{"compound": "TlCr3Se5", "space_group": "C2/m", "method": "r²SCAN", "mean Bader charge (Tl) [e]": 0.63, "mean Bader charge (Cr) [e]": 1.26, "mean Bader charge (Se) [e]": -0.88}
{"compound": "TaPdSe5", "space_group": "Cmcm", "method": "r²SCAN+rVV10", "mean Bader charge (Pd) [e]": 0.25, "mean Bader charge (Ta) [e]": 1.85, "mean Bader charge (Se) [e]": -0.42}
{"compound": "Pt2NiAl", "space_group": "P4/mmm", "method": "r²SCAN", "mean Bader charge (Pt) [e]": -1.19, "mean Bader charge (Ni) [e]": 0.21, "mean Bader charge (Al) [e]": 2.16}
{"compound": "MoNi5", "space_group": "P-62m", "method": "r²SCAN", "mean Bader charge (Mo) [e]": 0.77, "mean Bader charge (Ni) [e]": -0.15}
{"compound": "Y2HfO5", "space_group": "Cmcm", "method": "r²SCAN", "mean Bader charge (Y) [e]": 2.22, "mean Bader charge (Hf) [e]": 2.70, "mean Bader charge (O) [e]": -1.43}
{"compound": "Cs2TeF7", "space_group": "C2/c", "method": "r²SCAN", "mean Bader charge (Cs) [e]": 0.94, "mean Bader charge (Te) [e]": 3.18, "mean Bader charge (F) [e]": -0.72}
{"compound": "Ca3Ga2Ge2", "space_group": "Immm", "method": "r²SCAN", "mean Bader charge (Ca) [e]": 1.37, "mean Bader charge (Ga) [e]": -0.57, "mean Bader charge (Ge) [e]": -1.48}
{"compound": "β-Cu3Sb", "method": "r²SCAN", "mean Bader charge (Cu) [e]": 0.06, "mean Bader charge (Sb) [e]": -0.17}